## Zr3N2 (Fddd, no. 70)
r2SCAN results
net magnetic moment μ: 0.00 μB per atom

## Ba3Y2Zr2Si16N28 (Cmm2, no. 35)
r2SCAN results
net magnetic moment μ: 0.00 μB per atom

## SrSn3Nb8O24 (P1, no. 1)
r2SCAN results
net magnetic moment μ: 0.00 μB per atom

## Mg2Ti3Fe2 (I4/mmm, no. 139)
r2SCAN results
remark: the magnetic order is undecided
net magnetic moment μ: 0.11 μB per atom

## Hf3SbN2 (P63/mmc, no. 194)
r2SCAN results
net magnetic moment μ: 0.00 μB per atom

## Al2Ge5O13 (P2/m, no. 10)
r2SCAN+rVV10 results
net magnetic moment μ: 0.00 μB per atom

## MgPa2O6 (P-31m, no. 162)
HSE06 results
net magnetic moment μ: 0.00 μB per atom

## KBeAs (P4/nmm, no. 129)
HSE06+D3 results
net magnetic moment μ: 0.00 μB per atom